Within PBEsol ΔSCF on r²SCAN+rVV10 geometries, an I atom (bonded to Hf, and to Hf of the surface; I-Hf 2.93 Å, I-surface Hf 3.18 Å) of intact adsorbed HfI4 on bare, unpassivated (-111) surface of the monoclinic polymorph of HfO<sub>2</sub> (surface coverage 0.76 nm⁻²) (remark: not checked against measurements) is found to have a core-level I 3d5/2 binding-energy shift (relative to I bonded to Hf in gaseous HfI4) of -2.06 eV.